Simulation summary

At the r²SCAN level, MnP-type RhSb (no spin) shows a bulk modulus of 147 GPa.
According to GGA-PBE, ordered Ta0.25Nb0.75 (Fm-3m) has a bulk modulus of 177 GPa.
At the r²SCAN level, Y3Pb intermetallic (Pm-3m) shows a bulk modulus of 49 GPa.
At the r²SCAN level, TiPtAs (Pnma) shows a bulk modulus of 168 GPa.
At the r²SCAN+rVV10 level, WO2I2 (Pnma) shows a bulk modulus of 45 GPa.
According to r²SCAN, the scandium nickel germanide Sc2Ni2Ge (P4/mbm) has a bulk modulus of 118 GPa.
At the r²SCAN level, CrTiS2 (P63/mmc) shows a bulk modulus of 104 GPa.
At the r²SCAN level, B2 FeRh shows a bulk modulus of 216 GPa.
At the r²SCAN level, ordered GdGa0.5Al1.5 (R-3m) shows a bulk modulus of 82 GPa.
According to r²SCAN+U, Li2VIO7 (P1) has a bulk modulus of 73 GPa.
According to r²SCAN, Na3Ag2Au7 intermetallic (R-3m) has a bulk modulus of 85 GPa.
At the r²SCAN level, BaAuAs (P63/mmc) shows a bulk modulus of 58 GPa.
According to r²SCAN, Nd3Pt3Bi4 intermetallic (I-43d) has a bulk modulus of 82 GPa.
At the r²SCAN level, the rhodium antimonide Rh2Sb (Pnma) shows a bulk modulus of 183 GPa.
According to r²SCAN, NbWMo (Fmm2) has a bulk modulus of 253 GPa.
According to GGA-PBE, Be11Si2B6 (C222) has a bulk modulus of 158 GPa.
At the r²SCAN level, Os2Ir3Be4 intermetallic (I4/mmm) shows a bulk modulus of 284 GPa.
At the r²SCAN level, Pd5TlAl2 intermetallic (P4/mmm) shows a bulk modulus of 148 GPa.
According to r²SCAN+U, Rh2O3(II)-type Fe2O3 has a bulk modulus of 215 GPa. Experimentally, Fe2O3 (hematite, R-3c) has a bulk modulus of 228 GPa (isothermal, pressure derivative assumed 4, XRD).
At the r²SCAN level, Ag2ZnSiO4 (Pc) shows a bulk modulus of 113 GPa.
At the GGA-PBE level, CrB-type ScSi shows a bulk modulus of 102 GPa.
At the r²SCAN level, CsAgSiAs2 (Cccm) shows a bulk modulus of 23 GPa.
At the r²SCAN level, the manganese cobalt boride MnCoB (Fmmm) shows a bulk modulus of 201 GPa.
According to r²SCAN, Rh4CuAl3 intermetallic (Im-3m) has a bulk modulus of 216 GPa.
According to r²SCAN+rVV10, RbAuSeS (Cmmm) has a bulk modulus of 29 GPa.
At the r²SCAN+U level, the iron scandium osmium oxide Fe2ScOsO8 (Cmmm) shows a bulk modulus of 188 GPa.
According to r²SCAN, ScNiGa intermetallic (P63/mmc) has a bulk modulus of 115 GPa.
According to r²SCAN, the molybdenum gallium germanide MoGaGe (P3212) has a bulk modulus of 175 GPa.
At the r²SCAN level, the lithium europium fluoride LiEuF3 (Pm-3m) shows a bulk modulus of 90 GPa.
According to r²SCAN, Np2Rh2In intermetallic (P4/mbm) has a bulk modulus of 104 GPa.
According to r²SCAN, YNi2Ga intermetallic (P63/mmc) has a bulk modulus of 102 GPa.
According to r²SCAN, the barium tantalum niobium oxide BaTaNbO6 (P312) has a bulk modulus of 95 GPa.